DFT results

cesium ruthenate (space group Pnma), bands: r2scan, kelvin: 600
functional: r2SCAN+DMFT on the frontier bands at 600 K, paramagnetic
paramagnet's gap by DMFT on the frontier bands: 4.73 eV
paramagnet's lasting local moment along one axis by DMFT on the frontier bands: 2 μB

orthorhombic TiGdO<sub>3</sub>, bands: r2scan, kelvin: 600
functional: r2SCAN+DMFT on the frontier bands at 600 K, paramagnetic
paramagnet's gap by DMFT on the frontier bands: 1.7 eV
paramagnet's lasting local moment along one axis by DMFT on the frontier bands: 1 μB

VMg<sub>4</sub>O<sub>5</sub> (space group C2/m), u: 2.5, j: 0.52, bands: r2scan, kelvin: 600
functional: r2SCAN+DMFT on the frontier bands at 600 K with U = 2.5 eV and J = 0.52 eV, paramagnetic
paramagnet's gap by DMFT on the frontier bands: 1.75 eV
paramagnet's lasting local moment along one axis by DMFT on the frontier bands: 2.9 μB